Calculated properties

compound & symmetry & theory & E$_{surf}$ [J/m²] \\
\hline
(101) orthorhombic Hf$_2$Ti$_{19}$Al$_{39}$ surface & Pmmm & r2SCAN & 1.97 \\